1. polar Pca2₁ phase of ZrO2 with 3.12 cat.% Sc and 3.12 cat.% V, stress-free, one quasi-random Zr30ScVO64 cell, single domain, axis 1 the long one and 3 along the polarization as counted from fluorite: r2SCAN+rVV10 (remark: not checked against measurements) elastic stiffness C11 329 GPa, elastic stiffness C22 372 GPa, elastic stiffness C33 369 GPa, elastic stiffness C23 122 GPa, elastic stiffness C13 97 GPa, elastic stiffness C12 125 GPa